Computed values

amorphous Ga-Zn oxide (Ga:Zn = 2:1), Ga atom (with a share of the trapped electrons; neighbours O at 1.88, 1.90 and 1.93 Å; nearest metal Ga at 2.59 Å; 1.49 Å from the defect) at an O vacancy with one H 2.8 Å away (charge -1; as H on metal; the missing O was bonded to 2 Ga and 1 Zn; the metals nearest to the vacant site are Ga at 1.5 Å, Ga at 1.5 Å, Zn at 2.6 Å, Ga at 3.5 Å and Zn at 3.5 Å)
functional: LAK ΔSCF on r2SCAN geometries
remark: not checked against measurements; a learned potential made the glass; metals trap two of the electrons; without the cell's charged background, about 0.2 eV higher per unit of positive charge
core-level Ga 2p binding-energy shift (relative to its element's mean in the defect-free film): -0.39 eV

Al0.25Ga0.75N capped with Si3N4 on its polar surfaces, Ga atom (bonded to 3 N at 1.88 to 1.89 Å; 2.3 Å from the defect's centre; 1.1 Å into the Al0.25Ga0.75N from the interface at the metal face (0001) of Al0.25Ga0.75N) at an N vacancy (charge +3; 1.2 Å into the amorphous Si3N4 from the interface at the metal face (0001) of Al0.25Ga0.75N) in a stack
functional: r2SCAN ΔSCF on HSE06 geometries
remark: atoms' shifts narrowly missed their lab check; one small model of the interface
core-level Ga 2p binding-energy shift (relative to the mean line inside the Al0.25Ga0.75N without the defect): 1.73 eV

a-In–Ga–Zn–O with cation ratio In:Ga:Zn = 3:1:1, Ga atom (neighbours O at 1.80, 1.80, 1.84 and 1.88 Å; nearest metal Ga at 2.92 Å; 2.58 Å from the defect) at interstitial H (charge +1; as a hydroxyl; nearest metals In at 2.5 Å, Ga at 2.6 Å, Zn at 2.6 Å, In at 2.6 Å and In at 2.7 Å)
functional: HSE06 ΔSCF on r2SCAN geometries
remark: not checked against measurements; a learned potential made the glass; without the cell's charged background, about 0.2 eV higher per unit of positive charge
core-level Ga 2p binding-energy shift (relative to its element's mean in the defect-free film): -0.01 eV

amorphous Ga2O3, Ga atom (neighbours O at 1.85, 1.85 and 1.89 Å; H at 1.57 Å; nearest metal Ga at 2.97 Å; 1.57 Å from the defect) at interstitial H (charge -1; as H on metal; nearest metals Ga at 1.6 Å, Ga at 1.8 Å, Ga at 2.8 Å, Ga at 2.8 Å and Ga at 3.0 Å)
functional: HSE06 ΔSCF on r2SCAN geometries
remark: not checked against measurements; a learned potential made the glass; usually not the lowest form at this charge; includes a lasting rearrangement of the glass; without the cell's charged background, about 0.2 eV higher per unit of positive charge
core-level Ga 2p binding-energy shift (relative to its element's mean in the defect-free film): -0.13 eV